Compound, Space group, Case, Method, Remark, Result
OH-terminated α-Al2O3(0001) with a bridging OH density of 15.3 nm⁻², -, "ordered monolayer of the aminosilane C16H34F3NSi (O-H* + R-SiMe2(NMe2) → O-SiMe2R* + HNMe2, R = 12,12,12-trifluorododecyl), Γ = 2.04 molecules nm⁻², 2/cell", r2SCAN+rVV10 on rev-vdW-DF2 geometries, not checked against measurements, "per-molecule reaction energy ΔE_r (from the uncoated surface and gaseous reactant, ΔE_r < 0 favorable) -1.19 eV"
orthorhombic SrBi2Ta2O9, "Cmc2_1, #36", erbium at the tantalum position (Er_{Ta}), HSE, the host's gap is unsure; 4f levels left out, (0/−2) CTL above the VBM 1.14 eV; (0/−2) CTL below the CBM 2.62 eV
solution-phase equilibrium C7H6O3 + [Hf(OH)2(H2O)6]²⁺ ⇌ [Hf(C7H4O3)(H2O)6]²⁺ + 2 H2O (solvent: water), -, "ligand, in any protonation state: salicylate", PBE0-D3(BJ)/SMD//B3LYP-D4 with no outer waters, "not checked against measurements, and ωB97M-V/SMD's mean absolute error on binding constants is 9.3 log units", base-10 logarithm of the equilibrium constant at 25 °C 5.3
"Si(111):H with one H on every top-layer Si atom, after uptake of 3.5 HCl per nm²", -, 1.15 nm² surface cell, r2SCAN+rVV10, "a rebuilt layer, which a real surface needn't reach; this method missed its lab check on level shifts", "highest occupied state of the slab's upper half relative to the vacuum level -5.42 eV; lowest empty level of the top half of the slab, measured from vacuum -4.01 eV"
"bare cubic TaN(100), distorted", -, "Zn atom (bonded to 2 C, and to N and 2 Ta of the surface) of intact adsorbed ZnEt2, coverage 0.65 per nm²", r2SCAN ΔSCF on r2SCAN+rVV10 geometries, "its lab check passed, but had no case like this; the thin slab distorts; the surface is metastable, as it has a lower form; the slab is probably too thin, so it may be 0.4 eV off; its calibration, in a metal, may not carry over", "Zn 2p3/2 core-level binding energy (CLBE, Fermi-level reference, aligned to one measured peak) 1022.45 eV"
α-quartz SiO2, -, "zirconium at the silicon position adjacent to copper at an interstitial site (Zr_{Si}–Cu_{i}), charge 0, spin 1/2, about C1 symmetry, nucleus: O with 1 Si at 1.59 Å and 1 Zr at 2.00 Å, 2.44 Å from the atom with the most spin", HSE, this charge is never the stable one, smallest-magnitude principal value of the ¹⁷O hyperfine tensor -28.5 MHz; ¹⁷O HFC principal value A_ii (second largest in magnitude) -29.1 MHz; largest-magnitude principal value of the ¹⁷O hyperfine tensor -74.5 MHz; core contribution to the ¹⁷O Fermi contact term 12.0 MHz
pseudomorphic Al0.25Ga0.75N/GaN(0001), -, Al atom (bonded to 3 N at 1.85 Å; 2.1 Å from the defect's centre; 1.4 Å into the Al0.25Ga0.75N from the interface at the Ga face (0001) of GaN) at an N vacancy (charge +1; 3.5 Å into the Al0.25Ga0.75N from the interface at the Ga face (0001) of GaN) in a stack, r2SCAN ΔSCF on HSE06 geometries, atoms' shifts narrowly missed their lab check; one small model of the interface; the alloy is an ordered stand-in; the frozen core made Al's shifts 12% off in test molecules, E_B(Al 2p) − ⟨E_B⟩(Al 2p inside defect-free Al0.25Ga0.75N) 0.84 eV
Mo3Si, "Pm-3n, #223", "Zn solute, chemical potentials bounded by the elemental phases or spontaneous vacancy formation, competing compounds not considered", r²SCAN, this method missed its lab check; this route is in doubt, "equilibrium E_a for Mo-vacancy-assisted diffusion from the ground-state site, Mo-rich 6.22 eV; Q (V_Mo mechanism, equilibrium, Si-rich, from the most stable site) 4.02 eV"
V_O near the orthorhombic HfO2(100)/amorphous Al2O3 interface, -, "at a depth of 1.0 Å in amorphous Al2O3 from interface 2, with 2 Al and 1 Hf nearest neighbors", TASK, one site in one model; a lower structure may be missing; the same calculation in HSE06 missed its lab check, CTL (+2/+1) relative to the o-HfO2 VBM 3.02 eV
CH3CHCH* on Al/Cu-terminated θ-CuAl2(101), -, -, rev-vdW-DF2, -, shortest C–Al bond length between adsorbate and surface 1.98 Å; shortest C–Cu bond length between adsorbate and surface 2.18 Å; C–H bond length in the adsorbate 1.10 Å; longest C-C bond length in the adsorbate 1.50 Å
wurtzite GaN, "P6_3mc, #186", "calcium at the gallium position adjacent to scandium at the gallium position (Ca_{Ga}–Sc_{Ga}), charge +1, spin 1, about Cs symmetry, nucleus: Sc with 4 N at 2.02 to 2.08 Å, part of the defect, 4.84 Å from the atom with the most spin", PBEsol on HSE06 geometries, not checked against measurements, e²qQ/h of ⁴⁵Sc 7.76 MHz
SiH3N(CH3)2 adsorbed on Si-terminated PtSi(011) (axes b < a < c) precovered with 3.8 CH2CHCH2 per nm², -, surface cell area 1.58 nm², r2SCAN+rVV10//rev-vdW-DF2, the same calculation in rev-vdW-DF2 missed its lab check on clean surfaces, chemisorption or physisorption energy (negative if bound) -0.46 eV